Formula	Space group	System	Method	Remark	Conduction band minimum below the vacuum level [eV]
NiSeO3	Pnma	(100) surface, 5.8 Å film	DFT (r2SCAN)	not the ground state	5.31
nickel tungsten oxide NiWO₄	P2₁/c, monoclinic	(001) surface, film thickness 10.0 Å	PBEsol+U	-	4.86
Si	P21/m	(010) surface, 11.5 Å film, hydrogen-capped	DFT (r2SCAN)	-	3.32
tantalum molybdenum rhenium sulfide TaMo₃ReS₁₀	-	W_Mo center (site 3 of 3) in a sheet, 1 out of 6	HISS	-	4.61
KCO2H	Cmcm	(100) surface, 8.8 Å film	SCAN	-	2.38
magnesium vanadium oxide Mg₄VO₅	I4/m, tetragonal	(001) surface, film thickness 6.4 Å	r2SCAN+D3(BJ)-ATM	not the ground state	1.51
actinium platinum iodide AcPtI	-	ultrathin sheet	GAM	-	4.10
indium gallium aluminum phosphide InGaAl₃P₅	R3m, rhombohedral	(112̄0) surface, film thickness 3.9 Å	DFT (r2SCAN)	-	3.62